Simulation summary

amorphous form of InGaZnO4, Zn atom (bonded to 4 O; 3.44 Å from the defect) at an O vacancy (charge +2; the missing O was bonded to 2 Ga and 1 Zn; nearest metals Ga at 2.1 Å, Zn at 2.2 Å, Ga at 2.6 Å, Zn at 3.0 Å and In at 3.2 Å) by DFT-r2SCAN (remark: such values missed their lab check; a learned potential made the glass; the sign means little, as η is near 1) -> ⁶⁷Zn quadrupolar coupling constant C_Q 16.3 MHz, η (EFG) 0.92
a-Si3N4 slab terminated by NH2 (4.3 nm⁻²) and NH (4.3 nm⁻²), reaction N-H* + Ru(tmm)(CO)3 → N-Ru(CO)3(tmm·H)* (Ru(tmm)(CO)3 = tricarbonyl(trimethylenemethane)ruthenium) at a full inhibitor layer of acetylacetone (enol) (bound by Hacac + NH2* → C5H7O2* + NH3; 3.4 per nm²), less one molecule per cell,, 1.16 nm² cell, gas at 10 Pa by transition-state theory on rev-vdW-DF2//r2SCAN+rVV10 (remark: not checked against measurements; its edge-sharing tetrahedra may be unusually reactive; one patch of a glass that a learned potential made; other bonds change too; the product can fall back, so it assumes a further step that takes 1 s; the slab has a lower form; with estimated vibrations) -> log10(r_net / s⁻¹) per site at 150 °C, competing reactions neglected -27.5, log10(r_net / s⁻¹) per site at 250 °C, competing reactions neglected -23.2, log10(r_net / s⁻¹) per site at 350 °C, competing reactions neglected -21.6